DFT results

r2SCAN run on CaYAg2 (P4/mmm) finished: field gradient Vzz (Ag) = -3.42 ×10²¹ V/m², field gradient's asymmetry (Ag) = 0.64
r2SCAN+rVV10 run on FrKH2 (R-3m) finished: field gradient Vzz (Fr) = -22.2 ×10²¹ V/m², field gradient's asymmetry (Fr) = 0.00, field gradient Vzz (K) = 1.41 ×10²¹ V/m², field gradient's asymmetry (K) = 0.00, quadrupole coupling size (K) = 2.05 MHz, highest NQR line (K) = 1.02 MHz
r2SCAN+U run on Fe2Al4Si5O18 (Cccm) finished: field gradient Vzz (Fe) = 16.8 ×10²¹ V/m², field gradient's asymmetry (Fe) = 0.53
r2SCAN run on Cs2YCd3F12 (R-3m) finished: field gradient Vzz (Cd) = 4.36 ×10²¹ V/m², field gradient's asymmetry (Cd) = 0.30